r²SCAN predicts that an O atom (bonded to 2 In and 1 Zn; 3.98 Å from the defect) at interstitial H (charge -1; as H on metal; nearest metals In at 1.9 Å, In at 2.0 Å, In at 2.9 Å, Zn at 3.1 Å and Zn at 3.4 Å) in amorphous InZnO_x (In/Zn = 5/1) (remark: not checked against measurements; a learned potential made the glass; usually not the lowest form at this charge; without the cell's charged background, about 0.2 eV higher per unit of positive charge; with the core hole its sign may differ) has an initial-state O 1s core-level shift (CLS) from the mean O binding energy in the defect-free film of 0.32 eV and an initial-state oxygen 1s core-electron binding energy minus that of the same atom without the defect of 0.05 eV.